optB88-vdW//rev-vdW-DF2 run on Ru(CH2C(CH)CH2)(cymene) adsorbed on Ru(0001), cymene: p-cymene (remark: the same calculation in rev-vdW-DF2 missed its lab check) finished: formation energy, ΔE_form, using solid Ru, CH4 gas and H2 gas as references = 10.26 eV